Calculated properties

SevenNet-0 (machine-learned potential) predicts that neutral hydrogen in an interstitial position in Mo2W5C7 (Cm, monoclinic) (42-atom supercell, elemental reference states) has a ΔEf of 1.72 eV.